First-principles data

According to PET-OMat-S (machine-learned potential), an In_V center in L12 VPd3 (1 in 8) has a ΔE_sub of -1.01 eV.
At the HSE06 level, intermetallic WZnAl2(1 0 0) surface (I-4m2, no. 119) (5.5 Å film) shows a mean density of states in a window of roughly ±0.2 eV centred on EF of 0.460 states/eV per atom.
According to PET-OMat-S (machine-learned potential), Sn2Ge2Si9C (Cm, no. 8) has a volume of 20.7 Å³/atom.
According to LDA, a Cd_Mg center in intermetallic CaMgIn (I4/mmm, no. 139) (1 in 10) (remark: doubtful: it includes the strain energy of another functional's geometry) has a ΔE_sub of -0.21 eV.
At the MACE-MPA-0 (machine-learned potential) level, a Mn_Cu center in strontium yttrium copper selenide SrYCuSe3 (Cmcm, no. 63) (1 in 6) shows a ΔE_sub of 0.48 eV.
According to r2SCAN+rVV10, intermetallic La6RhCo2(11-20) surface (P-31m, no. 162) (7.0 Å film) has a WF of 2.63 eV.
At the HSE06 level, MgZnGaPN4 (Pc, no. 7) shows a density ρ of 4.742 g cm⁻³, a mean distance to the closest neighbouring atom of 1.777 Å, an a-axis lattice constant of 5.088 Å, a unit cell dimension b of 5.567 Å, a unit-cell parameter c of 7.933 Å and a cell angle beta (conventional cell) of 129.8 °.
At the HISS level, the (0 1 0) surface plane of hafnium titanium nitride HfTi7N4 (Imm2, no. 44) (10.4 Å film) shows a mean density of states in a window of roughly ±0.2 eV centred on EF of 0.330 states/eV per atom.